DFT results

[RPBE ΔSCF on r2SCAN+rVV10 geometries] bare (111)-oriented copper surface, surface Cu atom (bonded to 9 Cu, and to 3 O and Ru of the adsorbate; 0.2 Å below the adsorbate-free surface's top heavy atom) beside intact adsorbed RuO4, coverage = 1.14/nm2 (remark: its lab check passed, but had no case like this): Fermi-referenced Cu 2p3/2 XPS binding energy calibrated to a single measured peak = 932.44 eV, Cu 2p3/2 binding energy shift relative to the substrate peak = -0.37 eV